First-principles data

| compound | symmetry | method | remark | net spin moment [Bohr magnetons per atom] |
|---|---|---|---|---|
| CrMnF5 | No. 15 | HSE06 | - | 0.00 |
| SNGS | No. 150 | r2SCAN | - | 0.00 |
| lutetium tantalate | No. 13 | HSE06 | - | 0.00 |
| Ru2HoSiC | No. 63 | r2SCAN | 4f moments left out | 0.00 |
| Tl4MgNa3 | No. 139 | r2SCAN | - | 0.00 |
| gallium(I) selenide | No. 164 | r²SCAN+rVV10 | - | 0.00 |
| Ga3AgP2Se2 | No. 115 | r2SCAN | - | 0.00 |
| LuTiTaO6 | P21/c | r2SCAN | - | 0.00 |
| LaRbS2 | No. 166 | r2SCAN | - | 0.00 |
| Y4O | No. 15 | r2SCAN | - | 0.00 |
| UY6O12 | No. 148 | r2SCAN | - | 0.00 |
| Pb3Hg8 | No. 2 | r2SCAN | - | 0.00 |